Computed values

BaNb(PO4)2 (space group C2/m, No. 12) by r2SCAN and HSE06 -> ω_LO,max 1186 cm-1
CdZnSe2 (space group I-42d), holes by r2SCAN + spin-orbit coupling -> Seebeck coefficient α for a doping density of 1e+18/cm³ at 900 K 676 μV K⁻¹, Seebeck coefficient α for a doping density of 1e+19/cm³ at 900 K 479 μV K⁻¹, Seebeck coefficient α for a doping density of 1e+20/cm³ at 900 K 287 μV K⁻¹, Seebeck coefficient α for a doping density of 1e+21/cm³ at 900 K 133 μV K⁻¹
SrMgZnF6 (space group P-31c, No. 163), holes by r2SCAN + spin-orbit coupling (remark: The holes are so heavy that they may hop rather than move in bands, which the calculation assumes) -> Seebeck coefficient α for a doping density of 1e+18/cm³ at 900 K 899 μV K⁻¹, Seebeck coefficient α for a doping density of 1e+19/cm³ at 900 K 700 μV K⁻¹, Seebeck coefficient α for a doping density of 1e+20/cm³ at 900 K 502 μV K⁻¹, Seebeck coefficient α for a doping density of 1e+21/cm³ at 900 K 302 μV K⁻¹
SrGaGeH (space group P3m1, No. 156), holes by HSE06 + spin-orbit coupling -> Seebeck coefficient α for a doping density of 1e+18/cm³ at 900 K 526 μV K⁻¹, Seebeck coefficient α for a doping density of 1e+19/cm³ at 900 K 388 μV K⁻¹, Seebeck coefficient α for a doping density of 1e+20/cm³ at 900 K 213 μV K⁻¹, Seebeck coefficient α for a doping density of 1e+21/cm³ at 900 K 92 μV K⁻¹